- 3C-SiC in F-43m, V(Si)-mediated Sb(Si) diffusion, path: the lowest for long-range travel, charge +1: DFT-HSE06 (remark: not checked against measurements) lowest principal value of the elastic dipole difference, saddle point minus orientation-averaged ground state (positive = expansive) 6.0 eV, intermediate principal value of the saddle-point elastic dipole tensor relative to the orientation-averaged ground state (positive = expansive) 12.4 eV, maximum eigenvalue of the elastic dipole difference P_saddle − ⟨Pgs⟩, with ⟨ ⟩ the average over orientations (positive = expansive) 32.5 eV
- Ta in Im-3m, Pd migration by the vacancy mechanism, path: the lowest for long-range travel, on Ta's site, paired with a vacancy of Ta: RPBE (remark: the same calculation in PBEsol missed its lab check) lowest principal value of the elastic dipole difference, saddle point minus orientation-averaged ground state (positive = expansive) 0.9 eV, intermediate principal value of the saddle-point elastic dipole tensor relative to the orientation-averaged ground state (positive = expansive) 3.0 eV, maximum eigenvalue of the elastic dipole difference P_saddle − ⟨Pgs⟩, with ⟨ ⟩ the average over orientations (positive = expansive) 3.0 eV
- Cu2O in Pn-3m, Ni migration by the interstitial mechanism, path: the lowest for long-range travel, charge 0: DFT-r2SCAN (remark: a rival form or path lies close; not checked against measurements) lowest principal value of the elastic dipole difference, saddle point minus orientation-averaged ground state (positive = expansive) -3.1 eV, intermediate principal value of the saddle-point elastic dipole tensor relative to the orientation-averaged ground state (positive = expansive) -1.4 eV, maximum eigenvalue of the elastic dipole difference P_saddle − ⟨Pgs⟩, with ⟨ ⟩ the average over orientations (positive = expansive) 2.8 eV
- alpha-CaF2, cobalt interstitial migration, path: the lowest for long-range travel, charge +1: DFT-PBEsol (remark: the supercell may bias an open shell's anisotropy; not checked against measurements) lowest principal value of the elastic dipole difference, saddle point minus orientation-averaged ground state (positive = expansive) 1.3 eV, intermediate principal value of the saddle-point elastic dipole tensor relative to the orientation-averaged ground state (positive = expansive) 8.2 eV, maximum eigenvalue of the elastic dipole difference P_saddle − ⟨Pgs⟩, with ⟨ ⟩ the average over orientations (positive = expansive) 13.3 eV
- rutile GeO2, V(O)-mediated S(O) diffusion, path: the lowest for long-range travel within one plane, charge +2: DFT-HSE06 (remark: a rival form or path lies close; not checked against measurements) lowest principal value of the elastic dipole difference, saddle point minus orientation-averaged ground state (positive = expansive) -1.4 eV, intermediate principal value of the saddle-point elastic dipole tensor relative to the orientation-averaged ground state (positive = expansive) 6.7 eV, maximum eigenvalue of the elastic dipole difference P_saddle − ⟨Pgs⟩, with ⟨ ⟩ the average over orientations (positive = expansive) 8.7 eV
- hexagonal La2O3, gold interstitial migration, path: the lowest for long-range travel within one plane, charge +1: DFT-HSE06 (remark: a rival form or path lies close; not checked against measurements) lowest principal value of the elastic dipole difference, saddle point minus orientation-averaged ground state (positive = expansive) -6.1 eV, intermediate principal value of the saddle-point elastic dipole tensor relative to the orientation-averaged ground state (positive = expansive) -4.5 eV, maximum eigenvalue of the elastic dipole difference P_saddle − ⟨Pgs⟩, with ⟨ ⟩ the average over orientations (positive = expansive) -2.1 eV
- rock-salt MgO, gold interstitial migration, path: the lowest for long-range travel, charge -1: DFT-HSE06 (remark: a rival form or path lies close; not checked against measurements) lowest principal value of the elastic dipole difference, saddle point minus orientation-averaged ground state (positive = expansive) -16.4 eV, intermediate principal value of the saddle-point elastic dipole tensor relative to the orientation-averaged ground state (positive = expansive) 5.8 eV, maximum eigenvalue of the elastic dipole difference P_saddle − ⟨Pgs⟩, with ⟨ ⟩ the average over orientations (positive = expansive) 14.6 eV
- sinoite (Si2N2O), V(N)-mediated C(N) diffusion, path: the lowest for long-range travel along one line, charge 0: DFT-PBEsol (remark: a rival form or path lies close; not checked against measurements) lowest principal value of the elastic dipole difference, saddle point minus orientation-averaged ground state (positive = expansive) -4.6 eV, intermediate principal value of the saddle-point elastic dipole tensor relative to the orientation-averaged ground state (positive = expansive) 8.0 eV, maximum eigenvalue of the elastic dipole difference P_saddle − ⟨Pgs⟩, with ⟨ ⟩ the average over orientations (positive = expansive) 10.7 eV
- zinc-blende GaP in F-43m, cobalt interstitial migration, path: the lowest for long-range travel, charge +1: DFT-PBEsol (remark: a rival form or path lies close; not checked against measurements) lowest principal value of the elastic dipole difference, saddle point minus orientation-averaged ground state (positive = expansive) 2.0 eV, intermediate principal value of the saddle-point elastic dipole tensor relative to the orientation-averaged ground state (positive = expansive) 2.3 eV, maximum eigenvalue of the elastic dipole difference P_saddle − ⟨Pgs⟩, with ⟨ ⟩ the average over orientations (positive = expansive) 3.1 eV
- wurtzite BeO in P63mc, F migration by the vacancy mechanism, path: the lowest for long-range travel within one plane, on O's site, paired with a vacancy of O, charge +1: DFT-r2SCAN (remark: a rival form or path lies close; not checked against measurements) lowest principal value of the elastic dipole difference, saddle point minus orientation-averaged ground state (positive = expansive) 2.4 eV, intermediate principal value of the saddle-point elastic dipole tensor relative to the orientation-averaged ground state (positive = expansive) 3.4 eV, maximum eigenvalue of the elastic dipole difference P_saddle − ⟨Pgs⟩, with ⟨ ⟩ the average over orientations (positive = expansive) 11.8 eV
- theta-Al2O3 in C2/m, zinc interstitial migration, path: the lowest for long-range travel along one line, charge +2: DFT-r2SCAN (remark: not checked against measurements) lowest principal value of the elastic dipole difference, saddle point minus orientation-averaged ground state (positive = expansive) -18.9 eV, intermediate principal value of the saddle-point elastic dipole tensor relative to the orientation-averaged ground state (positive = expansive) 0.4 eV, maximum eigenvalue of the elastic dipole difference P_saddle − ⟨Pgs⟩, with ⟨ ⟩ the average over orientations (positive = expansive) 12.2 eV
- hcp Co in P63/mmc, Au migration by the vacancy mechanism, path: the lowest for long-range travel, on Co's site, paired with a vacancy of Co: RPBE (remark: a rival form or path lies close; this method missed its lab check) lowest principal value of the elastic dipole difference, saddle point minus orientation-averaged ground state (positive = expansive) -1.9 eV, intermediate principal value of the saddle-point elastic dipole tensor relative to the orientation-averaged ground state (positive = expansive) 2.8 eV, maximum eigenvalue of the elastic dipole difference P_saddle − ⟨Pgs⟩, with ⟨ ⟩ the average over orientations (positive = expansive) 6.1 eV